the gas-phase dissociative ionization e⁻ + SiHBrI → SiBrI⁺ + H + 2 e⁻ by r²SCAN-D4//ωB97X-D3(BJ) (remark: not checked against measurements) → thermochemical reaction threshold ΔE(0 K) 10.96 eV
process ClOF(g) + e⁻ → ClF(g) + O⁺(g) + 2e⁻ by ωB97M-V//ωB97X-D3(BJ) (remark: not checked against measurements) → thermochemical reaction threshold ΔE(0 K) 15.46 eV
gas-phase dissociative electron attachment e⁻ + AlMe2(NHMe) → AlMe2 + NHMe⁻ by PBE0-D3(BJ)//ωB97X-D3(BJ) (remark: not checked against measurements) → thermochemical reaction threshold ΔE(0 K) 3.85 eV
the gas-phase ion-pair formation e⁻ + dmae → (CH3)2NCH2CH2⁺ (rearranged) + O⁻ + e⁻, parent molecule: 2-dimethylaminoethoxyl radical by ωB97M-V//ωB97X-D3(BJ) (remark: not checked against measurements) → thermochemical reaction threshold ΔE(0 K) 7.24 eV
gas-phase dissociative electron attachment e⁻ + Sn(nBu)Cl3 → SnCl3⁻ + nBu by r²SCAN-D4//ωB97X-D3(BJ) (remark: not checked against measurements) → thermochemical reaction threshold ΔE(0 K) -1.44 eV
process BClBr(g) + e⁻ → BBr(g) + Cl⁺(g) + 2e⁻ by ωB97M-V//ωB97X-D3(BJ) (remark: not checked against measurements) → thermochemical reaction threshold ΔE(0 K) 16.47 eV
MoH⁺ formation from gas-phase Mo(O)H (e⁻ + Mo(O)H → MoH⁺ + O + 2e⁻) by CCSD(T)//ωB97X-D3(BJ) (remark: not checked against measurements; a large triples correction) → thermochemical reaction threshold ΔE(0 K) 13.63 eV
the gas-phase dissociative ionization e⁻ + RhBr(CO)3 → Rh(CO)3 + Br⁺ + 2 e⁻ by CCSD(T)//ωB97X-D3(BJ) (remark: not checked against measurements) → thermochemical reaction threshold ΔE(0 K) 14.94 eV
gas-phase ion-pair formation e⁻ + MoO2Me → MoO2⁻ + CH3⁺ + e⁻ by B2GP-PLYP-D3(BJ)//ωB97X-D3(BJ) (remark: not checked against measurements) → thermochemical reaction threshold ΔE(0 K) 10.92 eV
reaction Re(OH)2(g) + e⁻ → Re(OH)(g) + OH⁻(g) by ωB97M-V//ωB97X-D3(BJ) (remark: not checked against measurements; a ground state's spin is unsure) → thermochemical reaction threshold ΔE(0 K) 2.86 eV
gas-phase dissociative ionization e⁻ + GeH3(NMe2) → GeH2(NMe2) + H⁺ + 2 e⁻ by CCSD(T)//ωB97X-D3(BJ) (remark: not checked against measurements) → thermochemical reaction threshold ΔE(0 K) 17.00 eV
gas-phase dissociative ionization e⁻ + Se(OH)(OMe) → Se(OMe) + OH⁺ + 2 e⁻ by PBE0-D3(BJ)//ωB97X-D3(BJ) (remark: not checked against measurements) → thermochemical reaction threshold ΔE(0 K) 15.75 eV
reaction C7F8(g) + e⁻ → C6F5(g) + CF3⁻(g), parent molecule: octafluorotoluene by r²SCAN-D4//ωB97X-D3(BJ) (remark: not checked against measurements) → thermochemical reaction threshold ΔE(0 K) 2.78 eV
loss of a neutral Si atom on electron ionization of gaseous Si(SiH3) to leave SiH3⁺ and 2 free electrons by r²SCAN-D4//ωB97X-D3(BJ) (remark: not checked against measurements) → thermochemical reaction threshold ΔE(0 K) 10.75 eV
electron-impact dissociative attachment of TiCl4 gas forming TiCl3 and Cl⁻ by CCSD(T)//ωB97X-D3(BJ) (remark: not checked against measurements; some of this molecule's thresholds have a large triples correction) → thermochemical reaction threshold ΔE(0 K) 0.44 eV
dissociative (e,2e) ionization of gas-phase Co(CO)(NO)(PH3) to CO⁺ and neutral Co(NO)(PH3) by PBE0-D3(BJ)//ωB97X-D3(BJ) (remark: not checked against measurements) → thermochemical reaction threshold ΔE(0 K) 15.62 eV
process BF2Cl(g) + e⁻ → BFCl(g) + F⁺(g) + 2e⁻ by CCSD(T)//ωB97X-D3(BJ) (remark: not checked against measurements) → thermochemical reaction threshold ΔE(0 K) 24.56 eV
the gas-phase dissociative electron attachment e⁻ + BCl2(dmae) → BCl(dmae)⁻ (as loosely held pieces) + Cl, dmae: 2-dimethylaminoethoxo by r²SCAN-D4//ωB97X-D3(BJ) (remark: not checked against measurements) → thermochemical reaction threshold ΔE(0 K) 4.46 eV
appearance of B⁺ from gas-phase BF under electron impact (co-products: F + 2 e⁻) by ωB97M-V//ωB97X-D3(BJ) (remark: not checked against measurements) → thermochemical reaction threshold ΔE(0 K) 16.13 eV
dissociative electron attachment to gas-phase RuH(CO)3 yielding Ru(CO)3⁻ + H by r²SCAN-D4//ωB97X-D3(BJ) (remark: not checked against measurements) → thermochemical reaction threshold ΔE(0 K) 0.58 eV
TeH⁺ + SiH3 + 2e⁻ channel in electron ionization of gas-phase TeH(SiH3) by r²SCAN-D4//ωB97X-D3(BJ) (remark: not checked against measurements) → thermochemical reaction threshold ΔE(0 K) 11.58 eV
gas-phase dissociative ionization e⁻ + TaCl2(OMe) → TaCl2 + OCH3⁺ (rearranged) + 2 e⁻ by PBE0-D3(BJ)//ωB97X-D3(BJ) (remark: not checked against measurements; a ground state's spin is unsure) → thermochemical reaction threshold ΔE(0 K) 12.19 eV
gas-phase dipolar dissociation e⁻ + Fe(CO)4 → Fe(CO)3⁻ + CO⁺ + e⁻ by PBE0-D3(BJ)//ωB97X-D3(BJ) (remark: not checked against measurements; a ground state's spin is unsure) → thermochemical reaction threshold ΔE(0 K) 13.84 eV
the gas-phase dissociative ionization e⁻ + GaMe2(NMe3) → GaMe(NMe3) + CH3⁺ + 2 e⁻ by ωB97M-V//ωB97X-D3(BJ) (remark: not checked against measurements) → thermochemical reaction threshold ΔE(0 K) 11.38 eV
the gas-phase dissociative electron attachment e⁻ + RhO3 → RhO2 + O⁻ by PBE0-D3(BJ)//ωB97X-D3(BJ) (remark: not checked against measurements; the double hybrid and the other functionals disagree) → thermochemical reaction threshold ΔE(0 K) 1.74 eV
electron-impact dissociative attachment of MgF2 gas forming MgF and F⁻ by PBE0-D3(BJ)//ωB97X-D3(BJ) (remark: not checked against measurements) → thermochemical reaction threshold ΔE(0 K) 2.51 eV
fragmentation of a free PtH molecule into the Pt⁻ anion and atomic hydrogen upon electron capture by CCSD(T)//ωB97X-D3(BJ) (remark: not checked against measurements) → thermochemical reaction threshold ΔE(0 K) 1.35 eV
formation of the CF2SH⁺/F⁻ ion pair in electron collisions with free CF3SH molecules, parent molecule: trifluoromethanethiol by PBE0-D3(BJ)//ωB97X-D3(BJ) (remark: not checked against measurements) → thermochemical reaction threshold ΔE(0 K) 9.44 eV
the gas-phase dissociative ionization e⁻ + SeHMe → SeMe + H⁺ + 2 e⁻ by ωB97M-V//ωB97X-D3(BJ) (remark: not checked against measurements) → thermochemical reaction threshold ΔE(0 K) 16.58 eV
gas-phase dissociative electron attachment e⁻ + AlCl(SMe) → Al(SMe) + Cl⁻ by B2GP-PLYP-D3(BJ)//ωB97X-D3(BJ) (remark: not checked against measurements) → thermochemical reaction threshold ΔE(0 K) -0.17 eV
the gas-phase dissociative electron attachment e⁻ + BaMe → Ba + CH3⁻ by r²SCAN-D4//ωB97X-D3(BJ) (remark: not checked against measurements) → thermochemical reaction threshold ΔE(0 K) 2.17 eV
dissociative electron attachment to gas-phase Ta(CF3)Cl4 yielding Ta(CF3)Cl3⁻ + Cl by ωB97M-V//ωB97X-D3(BJ) (remark: not checked against measurements) → thermochemical reaction threshold ΔE(0 K) 1.30 eV